| Crystal | Space group | Case | Method | Remark | Result |
|---|---|---|---|---|---|
| triclinic Ca2N2Se | P-1 | - | DFT-r2SCAN | without LO-TO splitting | top zone-centre optical mode 1521 cm^-1 |
| monoclinic NaInW2O8 | P2/c | evaluated at temperature T = 600 K | DFT-r2SCAN | - | median phonon group velocity (heat-carrying modes, κ_max direction) 1.7 km/s; median relaxation time τ of the heat carriers in the direction of maximum thermal conductivity 3.4 ps |